Computed values

* PtTe5 (space group P2/m), (100) surface, 10.2 Å film: vdW-DF3-opt2 density of states within about 0.2 eV of the Fermi level 0.613 states/eV per atom
* Mn2Fe5Co (space group R3m): r2SCAN density of states within about 0.2 eV of the Fermi level 1.482 states/eV per atom, shear modulus (Hill average) 171.1 GPa, Young's modulus (Hill average) 433.9 GPa, elastic constant C11 596.7 GPa, elastic constant C12 198.8 GPa, elastic constant C13 139.9 GPa
* Pt3S2Se2Te2 (space group Cm), (010) surface, 5.8 Å film: r2SCAN density of states within about 0.2 eV of the Fermi level 0.351 states/eV per atom
* MgPt2Si2(010) (space group C2/m), d_slab = 13.7 Å: LDA density of states within about 0.2 eV of the Fermi level 0.325 states/eV per atom
* Zr4Al(110) (space group I4/m), d_slab = 9.9 Å: PBEsol density of states within about 0.2 eV of the Fermi level 1.303 states/eV per atom
* Fe5Co (space group P-3m1): vdW-DF2 density of states within about 0.2 eV of the Fermi level 0.954 states/eV per atom, spin polarisation near the Fermi level 34.66 %, largest spin moment on one atom 2.353 μB
* AuAg2(100) (space group Immm), d_slab = 10.0 Å: PBEsol+D3 (remark: doubtful) density of states within about 0.2 eV of the Fermi level 0.260 states/eV per atom
* Y2ZnSn(010) (space group P21/m), d_slab = 8.4 Å: BEEF-vdW density of states within about 0.2 eV of the Fermi level 0.977 states/eV per atom
* Pd5Ag4Zn (space group P4/mmm): HSE06 density of states within about 0.2 eV of the Fermi level 0.260 states/eV per atom
* HT-TiPtGe(001) (space group Pnma), d_slab = 15.0 Å: r2SCAN density of states within about 0.2 eV of the Fermi level 0.480 states/eV per atom
* SrCa2Ga2(100) (space group I4/mmm), d_slab = 14.5 Å: SCAN+rVV10 density of states within about 0.2 eV of the Fermi level 0.778 states/eV per atom
* V2MoS6 (space group C2/m), sheet, 1 layer: HSE12s density of states within about 0.2 eV of the Fermi level 0.209 states/eV per atom
* CaZr5N6, (010)-cut slab, film thickness ~15 Å, {110}-oriented with respect to the parent cubic axes: MS-B86bl density of states within about 0.2 eV of the Fermi level 0.300 states/eV per atom
* Au3Cu2(001) (space group C2/m), d_slab = 8.9 Å: BEEF-vdW (remark: doubtful: the k-mesh, or the interpolation on it, may be too coarse) density of states within about 0.2 eV of the Fermi level 0.262 states/eV per atom
* Rh3Al4(0001) (space group R-3m), d_slab = 13.4 Å: LDA density of states within about 0.2 eV of the Fermi level 0.474 states/eV per atom
* NbVRu2(110) (space group P4/mmm), d_slab = 6.2 Å: HSE06 density of states within about 0.2 eV of the Fermi level 0.579 states/eV per atom